At the r²SCAN level, the (001) surface of B-containing Si at +3% strain and a relative As chemical potential of −0.06 eV shows a surface energy (E_surf) of 0.581 J m⁻², a clearing threshold in Δμ of -0.908 eV, a mean surface stress ⟨f⟩ of 2.01 N/m, a distance from a phase boundary of 0.79 eV and an energy change upon segregation ΔE_seg of 0.122 eV.